## Co3AlFe2 (P-3m1)
MS2 results
remark: doubtful: it includes the strain energy of another functional's geometry
ΔH_mix relative to CoFe (Pm3̄m) and CoAl (Pm3̄m): -34.34 meV per atom

## Fe₃AlCo₄ (Im3̄m)
PET-OMat-S (machine-learned potential) results
ΔH_mix relative to CoFe (Pm3̄m) and CoAl (Pm3̄m): 7.360 meV per atom